Computed values

Ce-doped SrTiO3 perovskite (1 Ce replacing Ti per 4 f.u.), stress-free, space group P1, pseudocubic axes a ≤ b ≤ c, single domain at 0 K and fixed strain / r2SCAN+rVV10 with PBEsol's Born charges and ε∞ (remark: this method missed its lab check; the cell is polar, so this may be a frozen ferroelectric's response; omits the quantum motion that keeps real SrTiO3 non-polar) / lowest principal static permittivity 29.7 / middle principal static permittivity 51.1 / highest principal static permittivity 59.5
dissociation step *Al(CH3)2Cl2 → *Al(CH3)Cl2 + *CH3 on the (110) facet of NiAl terminated by both Al and Ni / r2SCAN+rVV10//rev-vdW-DF2 (remark: this method puts whole depositions too far uphill) / reaction energy (each species adsorbed separately) -0.54 eV
gas-phase dissociative electron attachment e⁻ + AlH(OiPr) → AlH⁻ + OiPr / PBE0-D3(BJ)//ωB97X-D3(BJ) (remark: not checked against measurements) / thermochemical threshold energy at 0 K 3.13 eV
three-Ga-backed N dangling-bond trap near the Al2O3-on-Al0.25Ga0.75N(0001) interface, 1.0 Å into the Al0.25Ga0.75N from interface 2, the N face, (000-1), of Al0.25Ga0.75N against Al2O3, total charge 0, reaction: N-H + H′2 → N-H′ + HH′ / r²SCAN (remark: one path at one site in one model; not checked against measurements) / energy of the initial state relative to the neutral passivated site alone and H2 in the gas 0.88 eV / energy of the transition state relative to the neutral passivated site alone and H2 in the gas 2.80 eV / energy of the final state relative to the neutral passivated site alone and H2 in the gas 0.88 eV
diamond-cubic Ge [Fd-3m], S on Ge's site, with the pure elements as reservoirs / HSE (remark: an unsure finite-size correction; not checked against measurements) / formation energy with Fermi level in mid gap 1.54 eV / most stable charge with Fermi level in mid gap 1 e / formation energy with Fermi level at valence band top (charge +2) 0.98 eV / formation energy with Fermi level at valence band top (charge +1) 1.16 eV / formation energy with Fermi level at valence band top (charge 0) 1.67 eV
B1 MgO, point defect V_Mg, charge +2, spin 2, about D4h symmetry, nucleus: Mg with 6 O at 2.07 to 2.14 Å, 2.14 Å from the atom with the most spin, mean of 8 alike / DD-PBE0 on HSE06 geometries (remark: HSE06, which gave the structure, may spread the hole too far; the isotropic part lacks core polarization) / isotropic ²⁵Mg hyperfine coupling a 0.66 MHz / axial ²⁵Mg hyperfine coupling b (A∥ = a + 2b) -0.06 MHz
AlOF (amorphous), reaction Al* + F* + CH3OH(g) → Al(OCH3)* + HF(g) at a top Al atom (originally bonded to 4 F and 2 O), in a rebuilt form of the surface, 1.39 nm² cell / rev-vdW-DF2//r2SCAN+rVV10 (remark: not checked against measurements; one site of one small amorphous model) / reaction energy of the ligand's uptake 0.06 eV
W (110), bare, reaction MoCl5 → MoCl4* + Cl* at a full inhibitor layer of trimethoxy(propyl)silane (bound by Si(nPr)(OMe)3 → SiC5H13O2* + CH2O* + ½ H2; 2.0 per nm²), less one molecule per cell,, 1.48 nm² cell / rev-vdW-DF2//r2SCAN+rVV10 (remark: not checked against measurements; from a constrained structure, not a true saddle; its electronic state is in doubt; other bonds change too; the reference layer relaxed to a lower form) / activation barrier (from the adsorbed state) 0.51 eV
Ta [Im-3m], freestanding (100) thin film (t = 2.98 nm), 18 atomic layers / RPBE on rescaled r2SCAN geometries (remark: not checked against measurements) / excess energy over the bulk crystal (0 K) 0.179 eV/atom / excess energy per nominal surface area (0 K) 2.32 J/m²
ferroelectric o-phase (Pca21) Hf0.5Zr0.5O2 (001) layer between two grounded W (110) contacts, 8 cation planes thick, ordered alloy, bcc W strained to fit the film, abrupt single-domain model, polarization counted from cubic fluorite, with Ti in place of all the outermost cations at its top interface, polarized away from the top interface / RPBE on r2SCAN+rVV10 geometries (remark: the same calculation in HSE06 missed its lab check) / electron barrier (interface that the polarization points away from) 1.62 eV / electron barrier (interface that the polarization points toward) 1.76 eV / hole barrier (interface that the polarization points away from) 2.57 eV / hole barrier (interface that the polarization points toward) 2.43 eV
(100)-oriented β-ZrF4 surface, reaction Zr(THF)* + THF(g) → Zr(THF)2* at a top Zr atom (originally bonded to 6 F), 1.54 nm² cell / HSE06-D3(BJ)//r2SCAN+rVV10 (remark: not checked against measurements) / reaction energy of the ligand's uptake -0.81 eV
amorphous Ta2O5 surface with an OH density of 4.7 nm⁻², reaction O-[C3H9Si]* + MoCl5 → O-MoCl4* + [C3H9Si]Cl at a full inhibitor layer of (dimethylamino)trimethylsilane (bound by SiMe3(NMe2) + H* → SiC3H9* + C2H7N; 3.9 per nm²), less one molecule per cell,, 1.27 nm² cell, gas at 10 Pa / transition-state theory on rev-vdW-DF2//r2SCAN+rVV10 (remark: not checked against measurements; one patch of a glass that a learned potential made; the slab has a lower form; with estimated vibrations) / log10 of the rate constant of the reaction from the adsorbed state in s⁻¹ (400 °C) -5.9
bare Ir(111), O atom (bonded to C, and to Ir of the surface) of intact adsorbed acetic acid, coverage 0.98 per nm² / r2SCAN on r2SCAN+rVV10 geometries / Bader charge of O (ground state) -1.16 e / Bader charge of O (with the core hole, counting its charge) -0.72 e / adsorbate's gain of Bader electrons with the core hole (which overstates the charge transfer) 0.54
reaction 1/2 [RhCl(PF3)2]2(g) + 1/3 AlH3(N(CH3)3)(g) → Rh(s) + 1/3 AlCl3(g) + 1/3 N(CH3)3(g) + 2 PF3(g) + 1/2 H2(g) / ωB97M(2) with measured sublimation enthalpies (remark: the same calculation in ωB97M-V missed its lab check) / reaction enthalpy at 298 K 0.10 eV
interfacial Si dangling bond with two Si and one Ge neighbours at HfO2/SiO2 on Si0.75Ge0.25(001) coherently strained to Si, 0.4 Å into the Si0.75Ge0.25 from interface 1, the upper (001) face of Si0.75Ge0.25 against SiO2, total charge +1, reaction: Si-H + H in a bond of the channel → bare Si + H2 / HSE06 + transition-state theory with a kT/h prefactor (remark: one path at one site in one model; this method missed its lab check) / log10 of the zero-point-corrected reverse rate per second (at 125 °C) 5.8 / log10 of the zero-point-corrected reverse rate per second (at 400 °C) 8.9
MgAl2O4 spinel [Fd-3m], interstitial N / DD-RSH-CAM (remark: a lower state may be missing; the host's gap may be too wide; this method missed its lab check) / transition level above valence band (+3/+1) 2.88 eV / transition level below conduction band (+3/+1) 6.35 eV / transition level above valence band (+1/0) 4.21 eV / transition level below conduction band (+1/0) 5.02 eV / transition level above valence band (0/-1) 5.29 eV / transition level below conduction band (0/-1) 3.95 eV
bare Ru(0001) versus amorphous HfO2 with 6.7 F per nm², initial uptake of RuO4 with no inhibitor, precursor at 10 Pa / transition-state theory on rev-vdW-DF2//r2SCAN+rVV10 (no better than guessing on published processes) (remark: this method missed its lab check on sticking probabilities; first steps on ideal surfaces, not a film's selectivity; one patch of a glass that a learned potential made; the limits are for a further step that takes 1 s or no time; the slab has a lower form; this approach missed its lab check on selectivity; uptake on Ru(0001) may be too high) / lower limit of log10 of the uptake rate on Ru(0001) over that on fluorinated HfO2 (150 °C) 15.3 / lower limit of log10 of the uptake rate on Ru(0001) over that on fluorinated HfO2 (250 °C) 13.2 / lower limit of log10 of the uptake rate on Ru(0001) over that on fluorinated HfO2 (350 °C) 11.7 / upper limit of log10 of the uptake rate on Ru(0001) over that on fluorinated HfO2 (150 °C) 25.0 / upper limit of log10 of the uptake rate on Ru(0001) over that on fluorinated HfO2 (250 °C) 23.4 / upper limit of log10 of the uptake rate on Ru(0001) over that on fluorinated HfO2 (350 °C) 22.3
4H-SiC, point defect Te_C, 4H polytype, quasi-cubic (k) C site, neutral, 1e20 defects/cm³, averaged over directions / HSE06 (partly with r2SCAN force constants) + T-matrix and Boltzmann transport (remark: the same calculation in r2SCAN missed its lab check; from a small supercell, whose images affect the defect strongly) / lattice thermal conductivity at 300 K (with only the defect's mass change) 158 W/(m K) / lattice thermal conductivity at 300 K (with only the defect's force-constant change) 271 W/(m K)
OH-terminated amorphous InGaZnO4 (6.9 OH nm⁻²), surface Ga atom (bonded to 4 O, and to O of the adsorbate; 2.4 Å below the adsorbate-free surface's top heavy atom) beside reacted hexafluoroacetylacetone (enol) (split into C5HF6O2 (on Ga) and H (on O)), coverage 0.86 per nm² / HSE06 ΔSCF on r2SCAN+rVV10 geometries (remark: its lab check passed, but had no case like this; one small patch, and a learned potential made the glass; the surface is metastable, as it has a lower form; its calibration, in a metal, may not carry over; other products may be lower) / core-level Ga 2p3/2 binding energy (from the vacuum level of the adsorbate-free surface, calibrated to one measured line) 1122.52 eV
(0001) plane of graphite, one impact of a neutral 5 eV Ar atom, incident at 60° from the normal, on a line that passes 1.74 Å from C at the top and 1.03 Å from C at the top, slab at 0 K, at the moment of the greatest force on the projectile / r²SCAN (remark: not checked against measurements; one trajectory, not a mean) / potential energy (relative to the slab at rest and the projectile far away) 0.94 eV
additional O atom in a-Al60Ti40, in one cell, at the most stable site, with nearby atoms Ti 1.95, Ti 1.95, Ti 1.98, Ti 2.16, Ti 2.19 Å away / r²SCAN (remark: a learned potential made the glass) / vibrational frequency of O in the fixed host (lowest of three modes) 332 cm⁻¹ / vibrational frequency of O in the fixed host (middle of three modes) 466 cm⁻¹ / vibrational frequency of O in the fixed host (highest of three modes) 570 cm⁻¹
the reaction SiI3CH3* → CH3* + SiI3* on Si-terminated tetragonal MoSi2(112) / r2SCAN+rVV10//rev-vdW-DF2 (remark: not checked against measurements) / reaction energy (each species adsorbed separately) -1.34 eV
fluorinated wurtzite ZnO(10-10), with 11.9 F per nm², reaction Zn(CH3CN)* + 2 F* → Zn vacancy + ZnF2(CH3CN)(g) at a top Zn atom (originally bonded to 4 F and 1 O), 1.34 nm² cell / HSE06-D3(BJ)//r2SCAN+rVV10 (remark: not checked against measurements; the surface is metastable, as it has a lower form) / desorption energy of the etch product 2.83 eV
the gas-phase reaction Co(MeCp)(CO)2 + H2 → CoH(CO)2 + MeCpH / CCSD(T)//PBE0-D3(BJ) (remark: not checked against measurements; a ground state's spin is unsure; a large T1 diagnostic) / reaction enthalpy at 298 K 288.4 kJ/mol